Computed values

The etch step (*O)3SiF + FNO(g) → (*O)2SiF2 + *ONO (FNO breaking the Si-O back bond) on OH-terminated amorphous SiO₂ (4.1 OH nm⁻²) (attack on the 1.60 Å bond of the Si with pre-reaction bonds to F (1.58 Å) and O (1.60, 1.61, 1.63 Å), in a cell of 1.45 nm²) was studied in r2SCAN+rVV10 (remark: this method missed its lab check on barriers; a lower path may exist; one patch of a glass that a learned potential made; one site of one small amorphous model; the reference surface relaxed to a lower form; the surface is metastable, as it has a lower form), where its ΔE‡ relative to the adsorbed reactants equals 0.50 eV, its ΔE_TS vs. isolated reactants equals 0.00 eV, its activation energy of the reverse reaction equals 0.07 eV and its overall energy barrier (largest rise from any state to a later one) equals 0.50 eV.
Within r2SCAN+rVV10, the reaction Si3H8(g) → Si2H5* + SiH3* (dissociative adsorption) at two top atoms that surface each other across a trough (bare Si and bare Si) on otherwise H-terminated Si(110) (1.25 nm² slab cell) (remark: this method missed its lab check on barriers) is found to have a forward reaction barrier from the adsorbed state of 0.43 eV, an energy of the transition state above the separated reactants of 0.08 eV, a reverse reaction barrier of 2.59 eV and an overall energy barrier (largest rise from any state to a later one) of 0.43 eV.